Calculated properties

clean Ru(0001), surface Ru atom (bonded to 9 Ru, and to Ti of the adsorbate; level with the adsorbate-free surface's top heavy atom; one of 2 alike) beside the adsorbed product of the step TiCl2* → TiCl* + Cl* (earlier: TiCl4 dissociates at its bond to Cl, then the fragment gives Cl to the face), at a coverage of 0.99/nm² by r2SCAN+rVV10 (remark: the product may have lower forms) => shortest bond length Ru-Ru 2.59 Å, longest bond length Ru-Ru 2.83 Å, bond length Ru-Ti (to the adsorbate) 2.37 Å